Simulation summary

Within BEEF-vdW, TiNbMoCu [F-43m, no. 216] is found to have a density of states within about 0.2 eV of the Fermi energy of 1.025 states/eV per atom and an average band velocity magnitude at E<sub>F</sub> of 3.300 10⁵ m/s.
Cu<sub>4</sub>Si [I4/m, no. 87] (+0.75% uniaxial strain along [001]) was studied in HSE06, where its density of states within about 0.2 eV of the Fermi energy equals 0.182 states/eV per atom, its energy relative to the unstrained structure equals 0.211 meV atom⁻¹ and its uniaxial stress σ (positive in tension) equals 0.908 GPa.